Computed values

Calculations on BeVMn [Ama2, no. 40] with GGA-PBEsol yield an atomic volume of 10.4 Å^3/atom.

With GGA-PBE, we obtain for ZrPdAuIn [P4mm, no. 99] an atomic volume of 19.7 Å^3/atom.

Calculations on La2CrGa10 [I4/mmm, no. 139] with GGA-PBE yield an atomic volume of 20.1 Å^3/atom.

Calculations on Ag5CuIn2 [Pmm2, no. 25] (+1% axial strain in the [010] direction) with PET-OMAD-S (machine-learned potential) yield an atomic volume of 17.1 Å^3/atom.

Calculations on Fe2Co2Pd [I4mm, no. 107] ((100) plane strained biaxially by +0.75%) with LDA yield an atomic volume of 11.4 Å^3/atom.

With GGA-PBEsol, we obtain for Sr2OCl2 [Cmmm, no. 65] an atomic volume of 23.2 Å^3/atom.

With PET-OMat-S (machine-learned potential), we obtain for Pb3SnRu2O9 [P4/mmm, no. 123] ((100) plane strained biaxially by -1%) an atomic volume of 13.0 Å^3/atom.

Calculations on YP2 [P6/mmm, no. 191] with MACE-MPA-0 (machine-learned potential) yield an atomic volume of 18.6 Å^3/atom.

With GGA-PBEsol, we obtain for CrZrCN [P4/mmm, no. 123] (remark: not the ground state) an atomic volume of 10.8 Å^3/atom.

Calculations on TaWCrN3 [P3m1] with GGA-PBEsol yield an atomic volume of 9.6 Å^3/atom.

With PET-OMat-S (machine-learned potential), we obtain for Ag2PbZrS4 [C2/m, no. 12] an atomic volume of 23.4 Å^3/atom.

With SevenNet-0 (machine-learned potential), we obtain for Pb2SeSO6 [Pm] (-1% biaxial strain in the (010) plane) an atomic volume of 15.9 Å^3/atom.